Crystal; Functional; Remark; Result
twin boundary on (012) in MnP-type NiSi; GGA-PBEsol; not checked against measurements; grain boundary energy 0.937 J/m²
bcc-Mo ATGB Σ3 (77-2)/(1 1 10) (tilt axis [1-10]); r2SCAN meta-GGA; this method missed its lab check; "grain boundary energy 1.558 J/m²; excess volume per area 0.18 Å"
fcc Ir Σ9 (221)[1-10] symmetric tilt GB; GGA-PBEsol; the same calculation in r2SCAN missed its lab check; grain boundary energy 1.424 J/m²
asymmetric 45.0° grain boundary (4 -4 1)/(-1 -14 10) (Σ99) in fcc Cu; RPBE; not checked against measurements; grain boundary energy 0.81 J/m²
Σ59 (7-13)[11-2] symmetric tilt grain boundary in rock-salt HfN; RPBE; not checked against measurements; grain boundary energy 1.720 J/m²
the asymmetric 50.1° grain boundary (2 -3 0)/(-2 8 -7) (Σ39) in fcc Al; r2SCAN meta-GGA; "not checked against measurements; a lower structure may exist; sensitive to the k-points"; grain boundary energy 0.68 J/m²
the Σ33 (714)[11-2] symmetric tilt grain boundary in bcc Nb; RPBE; the same calculation in r2SCAN missed its lab check; grain boundary energy 1.219 J/m²
Σ29 (423)[11-2] symmetric tilt grain boundary in L12 Al3Sc; RPBE; not checked against measurements; grain boundary energy 0.880 J/m²
the Σ3 (22-1)/(001)[1-10] asymmetric tilt grain boundary in bcc Ta; r2SCAN meta-GGA; this method missed its lab check; "grain boundary energy 0.902 J/m²; excess volume per area 0.09 Å"
Σ5 (001) twist grain boundary in diamond-cubic Si; r2SCAN meta-GGA; not checked against measurements; "grain boundary energy 0.833 J/m²; excess volume per area -0.20 Å"
Σ15 (5-12)[11-2] symmetric tilt grain boundary in diamond-cubic Ge; r2SCAN meta-GGA; "not checked against measurements; may depend on the cell's size"; "grain boundary energy 0.682 J/m²; excess volume per area 0.24 Å"
[1-10] symmetric tilt grain boundary Σ9(221) in fcc rhodium; r2SCAN meta-GGA; this method missed its lab check; "grain boundary energy 1.179 J/m²; excess volume per area 0.27 Å"
(102)[010] symmetric tilt GB in C11b-structured MoSi2; GGA-PBEsol; "not checked against measurements; a lower structure may exist"; grain boundary energy 2.128 J/m²
asymmetric 24.2° tilt grain boundary about [0001], (8 -9 1 0)/(2 -1 -1 0) in hcp Ru; RPBE; not checked against measurements; grain boundary energy 1.86 J/m²
Σ57 (445)[1-10] symmetric tilt grain boundary in CsCl-type NiAl; r2SCAN meta-GGA; not checked against measurements; "grain boundary energy 1.089 J/m²; excess volume per area 0.37 Å"
asymmetric 40.5° grain boundary (5 -14 3)/(-5 -13 6) (Σ23) in fcc Ag; GGA-PBEsol; not checked against measurements; grain boundary energy 0.72 J/m²